With HSE06 hybrid DFT, we obtain for Rh$_2$NiGe in Fmmm, No. 69 a theoretical band gap E$_g$ of 0.00 eV.
Calculations on IrSnP in P2$_1$/c, No. 14 with HSE06 hybrid DFT yield a theoretical band gap E$_g$ of 0.00 eV.
Calculations on Cs$_3$SrSn$_2$Br$_9$ in P$\bar{3}$m1, No. 164 with HSE06 hybrid DFT yield a theoretical band gap E$_g$ of 2.58 eV.
With HSE06 hybrid DFT, we obtain for Ho$_9$CSb$_5$O$_4$ in P4/n, No. 85 (remark: 4f levels left out) a theoretical band gap E$_g$ of 0.00 eV.
With HSE06 hybrid DFT, we obtain for Ca$_2$ZnAsP in P2$_1$/m, No. 11 a theoretical band gap E$_g$ of 1.14 eV.
Calculations on Rb$_2$K$_2$CdAs$_2$ in R$\bar{3}$m, No. 166 with HSE06 hybrid DFT yield a theoretical band gap E$_g$ of 1.19 eV.
Calculations on BaN$_4$ in P$\bar{1}$, No. 2 with HSE06 hybrid DFT yield a theoretical band gap E$_g$ of 0.00 eV.
With r2SCAN meta-GGA, we obtain for NiRuRh2 in Pmmm a theoretical band gap E$_g$ of 0.00 eV.
Calculations on Cs$_2$NaC$_6$N$_9$ in P6$_3$/m, No. 176 with HSE06 hybrid DFT yield a theoretical band gap E$_g$ of 5.73 eV.
Calculations on SmRhBi in Pnma, No. 62 with r2SCAN meta-GGA (remark: 4f levels left out) yield a theoretical band gap E$_g$ of 0.00 eV.
With HSE06 hybrid DFT, we obtain for MnCrVS4 in Cm a theoretical band gap E$_g$ of 0.33 eV.
Calculations on CsBiCdBr$_6$ in P312, No. 149 with r²SCAN+rVV10 yield a theoretical band gap E$_g$ of 3.91 eV.